Simulation summary

Sc4AsS3 (I4/mmm, #139) by DFT (r2SCAN) -> formation energy -1.99 eV per atom